RS-DDH predicts that radium magnesium antimonide (Ra₂MgSb₂) in #72 has a computed widest gap near the Fermi level of 1.236 eV and a computed gap between filled and empty levels of 1.236 eV.
HSEsol predicts that the (001) face of yttrium indium nitride (Y₂InN) in #63 (d_slab = 7.2 Å) has a computed band gap of 0.00 eV.